Computed values

pristine Mo(110), C atom (in C10H24MoN3; bonded to N and 3 C; one of 2 alike) of reacted Mo(NtBu)2(NMe2)2 (split into C10H24MoN3 (on Mo) and C2H6N (on Mo)), at a coverage of 0.65/nm² / RPBE ΔSCF on r²SCAN+rVV10 geometries (remark: its lab check passed, but had no case like this; other products may be lower) / core-level C 1s binding energy (from the Fermi level, calibrated to one measured line): 286.16 eV
Ru(0001), with a full layer of H in fcc hollows, C atom (in C9H24NO3Si, which has no bond to the surface; bonded to 2 H, N and C) of reacted (3-aminopropyl)triethoxysilane (turned into C9H24NO3Si (with H from the slab, with no bond to the surface)), coverage 0.63 per nm² / RPBE ΔSCF on r²SCAN+rVV10 geometries (remark: its lab check passed, but had no case like this; other products may be lower; the hole is probably overscreened in this small cell) / core-level C 1s binding energy (from the Fermi level, calibrated to one measured line): 287.38 eV
bare Ir(111), C atom (in C2H5; bonded to 2 H and C, and to Ir of the surface) of reacted ZnEt2 (split into C2H5Zn (on Ir) and C2H5 (on Ir)), coverage 0.98 per nm² / r²SCAN ΔSCF on r²SCAN+rVV10 geometries (remark: its lab check passed, but had no case like this; other products may be lower) / core-level C 1s binding energy (from the Fermi level, calibrated to one measured line): 282.85 eV
bare NiSi(010), in the setting Pnma, whose b is the shortest axis, C atom (bonded to H and 2 C, and to Si of the surface) of intact adsorbed CoCp(CO)2, coverage 0.89 per nm² / RPBE ΔSCF on r²SCAN+rVV10 geometries (remark: its lab check passed, but had no case like this; the thin slab distorts; the surface is metastable, as it has a lower form; partly dissociated, with a bond stretched by over 18%; a bond of the surface opens) / core-level C 1s binding energy (from the Fermi level, calibrated to one measured line): 284.20 eV
hydroxyl-covered monoclinic HfO2(-111) with OH densities of 2.3 nm⁻² (terminal) and 2.3 nm⁻² (bridging), C atom (bonded to H, 2 C and Ru; one of 4 alike) of intact adsorbed tricarbonyl(1,3-cyclohexadiene)ruthenium, at a coverage of 0.76/nm² / r²SCAN ΔSCF on r²SCAN+rVV10 geometries (remark: its lab check passed, but had no case like this) / core-level C 1s binding energy (from the vacuum level of the adsorbate-free surface, calibrated to one measured line): 289.95 eV
pristine Rh(111), C atom (bonded to 3 H and Al, and to Rh of the surface; one of 2 alike) of intact adsorbed AlMe3, at a coverage of 1.01/nm² / RPBE ΔSCF on r²SCAN+rVV10 geometries (remark: its lab check passed, but had no case like this) / core-level C 1s binding energy (from the Fermi level, calibrated to one measured line): 283.68 eV
amorphous Si3N4 slab terminated by NH2 (4.3 nm⁻²) and NH (4.3 nm⁻²), C atom (bonded to 3 H and O; one of 4 alike) of intact adsorbed Hf(OMe)4, at a coverage of 0.86/nm² / PBEsol ΔSCF on r²SCAN+rVV10 geometries (remark: its lab check passed, but had no case like this; one small patch, and a learned potential made the glass; the surface is metastable, as it has a lower form) / core-level C 1s binding energy (from the vacuum level of the adsorbate-free surface, calibrated to one measured line): 290.45 eV
hydroxylated α-Al2O3 (0001) facet with bridge-bonded OH at a surface concentration of 15.3/nm², C atom (in C9H17N2Zr; bonded to H, 2 C and Zr; one of 5 alike) of the adsorbed product of the step O-H* + ZrCp(NMe2)3 → O-Zr(C5H5)(NMe2)2* + HNMe2, at a coverage of 0.73/nm² / HSE06 ΔSCF on r²SCAN+rVV10 geometries (remark: its lab check passed, but had no case like this; the product may have lower forms) / core-level C 1s binding energy (from the vacuum level of the adsorbate-free surface, calibrated to one measured line): 288.34 eV
α-cristobalite SiO2(101) with 4.9 single silanols per nm², C atom (in C9H21HfO3; bonded to H, O and 2 C; one of 3 alike) of the adsorbed product of the step O-H* + Hf(OiPr)4 → O-Hf(OiPr)3* + iPrOH, coverage 0.61 per nm² / r²SCAN ΔSCF on r²SCAN+rVV10 geometries (remark: its lab check passed, but had no case like this; the product may have lower forms) / core-level C 1s binding energy (from the vacuum level of the adsorbate-free surface, calibrated to one measured line): 291.87 eV
gaseous tris(tert-butyl)aluminium (Al(tBu)3), C atom (bonded to 3 H and C; one of 9 alike), single molecule in vacuum / HSE06 ΔSCF on r²SCAN+rVV10 geometries (remark: its lab check passed, but lacked some of these elements) / core-level C 1s binding energy (from the vacuum level, calibrated to one measured line): 290.06 eV / core-level C 1s binding-energy shift (relative to C bonded to 4 H in gaseous CH4): -0.78 eV
Si(100)-(2×1) slab with one OH at the same end of every dimer in a row and one H at the opposite end, C atom (bonded to 3 H and O; one of 4 alike) of intact adsorbed Hf(OMe)4, at a coverage of 0.85/nm² / HSE06 ΔSCF on r²SCAN+rVV10 geometries (remark: its lab check passed, but had no case like this) / core-level C 1s binding energy (from the vacuum level of the adsorbate-free surface, calibrated to one measured line): 290.86 eV
pristine Cu(100), C atom (in C2H6N; bonded to 3 H and N; one of 2 alike) of the adsorbed product of the step SiMe3(NMe2) → SiMe3* + NMe2*, at a coverage of 0.99/nm² / r²SCAN ΔSCF on r²SCAN+rVV10 geometries (remark: its lab check passed, but had no case like this; the product may have lower forms) / core-level C 1s binding energy (from the Fermi level, calibrated to one measured line): 285.01 eV